Computed values

1. SnInSb2 (R-3m), antimony-121 Mössbauer spectra: r2SCAN+rVV10 isomer shift against InSb (Sb) -1.26 mm/s, quadrupole coupling (Sb) 0.08 mm/s, field gradient Vzz (Sb) -0.184 ×10²¹ V/m², field gradient's asymmetry (Sb) 0.00
2. NiSe2O5 (nickel diselenite) (Pbcn): r2SCAN+U electrons per atom (filled shells, Ni 3d) 8.2, band centre from the valence band top (filled shells, Ni 3d) -2.73 eV, electrons per atom (filled shells, Se 4p) 2.0, band centre from the valence band top (filled shells, Se 4p) -5.20 eV, electrons per atom (filled shells, O 2p) 4.8, band centre from the valence band top (filled shells, O 2p) -3.22 eV
3. Mo2La2O7 (Pnnm): r2SCAN+U mean Bader basin volume (La) 18.2 Å³, mean Bader basin volume (Mo) 10.2 Å³, mean Bader basin volume (O) 12.9 Å³
4. Zn17Sc2 (R-3m): r2SCAN mean Bader basin volume (Sc) 12.8 Å³, mean Bader basin volume (Zn) 15.1 Å³